Computed values

Calculations on interstitial Ir in wurtzite GaN (P63mc) (charge 0, spin 1/2, about Cs symmetry, nucleus: Ga with 2 N at 1.85 to 1.88 Å and 1 Ir at 2.21 Å, 2.21 Å from the atom with the most spin) with DD-PBE0 on HSE06 geometries (remark: the isotropic part lacks core polarization) yield an isotropic hf interaction constant a of ⁶⁹Ga of -41.2 MHz and a b(⁶⁹Ga) (axial hf term, A∥ = a + 2b) of 1.02 MHz. Calculations on Ga-site Ir (Ir_Ga) in beta-gallium(III) oxide (charge +1, spin 1/2, on the Ga site with 6 O at a mean 2.00 Å, about Cs symmetry, nucleus: Ga with 4 O at 1.82 to 1.91 Å, 3.36 Å from the atom with the most spin) with DD-PBE0 on HSE06 geometries (remark: the isotropic part lacks core polarization) yield an isotropic hf interaction constant a of ⁶⁹Ga of 30.5 MHz and a b(⁶⁹Ga) (axial hf term, A∥ = a + 2b) of 3.11 MHz.